First-principles data

formula; symmetry; functional; result
MgCrBO4; Pnma; DFT-HSE06; theoretical band gap 5.2 eV
monoclinic Ge2Br3F; C2/m; r²SCAN+rVV10; mean electron mass 0.61 electron masses